DFT results

Q: What does DFT-PBEsol give for a CuInP2S6-type monolayer of AgBiP2Se6 (uniform polarization reversal at fixed lattice) (remark: not checked against measurements)?
A: The E<sub>b</sub> for polarization reversal is 42.31 meV per 10-atom cell.